Calculated properties

- Si (No. 227), periodically ordered alloy containing 1 Zn_Si per 16 Si lattice sites, Si$_{15}$Zn (F$\bar{4}$3m), uncharged cell: RPBE mean lattice constant a (of the host's cell) 5.512 Å
- AlN (No. 186), periodically ordered alloy containing 1 Ga_Al per 8 Al lattice sites, wurtzite, charge-neutral Al$_7$GaN$_8$ supercell, space group P3m1: RPBE mean lattice constant a (of the host's cell) 3.157 Å, mean lattice constant c (of the host's cell) 5.080 Å